Computed values

C6Cl2N2S4 (space group P2_1/c), +1.2% biaxial strain in the (001) plane | r²SCAN+D4 | effective mass of electrons 1.54 m₀